DFT results

## SnCdO₂ (P4mm), at 3 GPa
r²SCAN+D3(BJ) results
dilatation ΔV/V: -6.798 %

## TaMoN2 (P-6m2), at 2 GPa
DFT-PBE results
dilatation ΔV/V: -0.592 %

## Co₂Ir (P3m1), at 1.5 GPa
DFT-PBE results
dilatation ΔV/V: -0.620 %

## Sn₄MoS₁₀ (P3̄m1), at 2 GPa
rVV10 results
dilatation ΔV/V: -4.852 %

## Al₄Ba (I4/mmm), at 2 GPa
DFT-PBEsol results
dilatation ΔV/V: -3.367 %

## Ba2ZrTiO6 (P4/mmm), at 16 GPa
DFT-PBE results
dilatation ΔV/V: -8.147 %

## Al₆P₅As (P4̄m2), at 3 GPa
DFT-PBEsol results
dilatation ΔV/V: -3.265 %

## wurtzite MgTe (P6₃mc), at 2 GPa
DFT-PBEsol results
dilatation ΔV/V: -4.847 %

## GaIn₂ScO₆ (P6̄m2), at 8 GPa
DFT-PBE results
dilatation ΔV/V: -4.475 %

## Bi₂Na₂SO₃ (Imm2), at 4 GPa
DFT-PBE results
dilatation ΔV/V: -8.230 %

## Cs2AuMnCl6 (P-3m1), at 4 GPa
DFT-PBE results
dilatation ΔV/V: -16.75 %

## NaAu₂ClBr₂ (P3m1), at 2 GPa
DFT-PBE results
dilatation ΔV/V: -5.583 %

## ordered W₀.₅Mo₀.₅Co₃ (P6̄m2), at 20 GPa
DFT-PBE results
dilatation ΔV/V: -6.223 %

## Te₂MoO₉ (P3̄m1), at 6 GPa
DFT-PBEsol results
dilatation ΔV/V: -2.753 %

## ordered Hf₀.₅Zr₀.₅Se₂ (I4̄m2), at 1.5 GPa
DFT-PBEsol results
dilatation ΔV/V: -4.049 %

## Sn₃Ag₅Ni₄ (P3m1), at 4.5 GPa
DFT-PBEsol results
dilatation ΔV/V: -3.159 %

## WSTe (P6̄m2), at 3 GPa
PBE+D3(BJ) results
dilatation ΔV/V: -4.603 %

## CsNaPdI2Br4 (I-4m2), at 1.5 GPa
DFT-r2SCAN results
dilatation ΔV/V: -7.291 %

## D023 Al₃Zr, at 4 GPa
DFT-r2SCAN results
dilatation ΔV/V: -3.326 %

## ordered Hf₁.₅Ti₁.₅C₂ (P3m1), at 8 GPa
DFT-r2SCAN results
dilatation ΔV/V: -4.806 %

## ordered Mg₀.₆₂₅Zn₀.₃₇₅S (R3m), at 2.5 GPa
DFT-PBE results
dilatation ΔV/V: -2.989 %

## HfSe2 (P42/nmc), at 1.5 GPa
DFT-PBE results
dilatation ΔV/V: -1.825 %

## AuSbAsCl (P3m1), at 2 GPa
PBE+D3(BJ) results
dilatation ΔV/V: -3.994 %

## WGe₂ (I4/mmm), at 3 GPa
DFT-PBEsol results
dilatation ΔV/V: -1.503 %

## Ge₄Si₅C₃ (P3m1), at 6 GPa
r²SCAN+D3(BJ) results
dilatation ΔV/V: -5.310 %

## GaScO₃ (R32), at 8 GPa
DFT-PBE results
dilatation ΔV/V: -3.958 %

## In2PI (P-6m2), at 2 GPa
rev-vdW-DF2 results
dilatation ΔV/V: -10.78 %

## 4H-SiC (P6₃mc), at 9 GPa
DFT-PBEsol results
dilatation ΔV/V: -3.691 %

## Ni₃MgO₄ (R3̄m), at 6 GPa
DFT-PBEsol results
dilatation ΔV/V: -2.672 %

## ordered Sn₀.₁₂₅Ge₀.₂₅Si₀.₆₂₅ (P3m1), at 2 GPa
DFT-r2SCAN results
dilatation ΔV/V: -2.362 %

## Bi₂TaSbO₁₀ (P4mm), at 3 GPa
DFT-PBEsol results
dilatation ΔV/V: -4.639 %

## CoRuSi₄ (R3̄m), at 6 GPa
DFT-r2SCAN results
dilatation ΔV/V: -2.920 %